compound  symmetry  case  functional  theoretical energy gap [eV]  experimental value
zinc-blende BeS  F-43m  +0.5% uniaxial strain along [110]  GW (G0W0 from LDA)  4.6  unstrained BeS (F-43m): band gap 5.5 eV
vacancy-ordered double perovskite Cs2SnCl6  -  at a pressure of 3 GPa  PBEsol  2.3  Cs2SnCl6 (vacancy-ordered double perovskite, Fm-3m) at ambient pressure: band gap 3.9 eV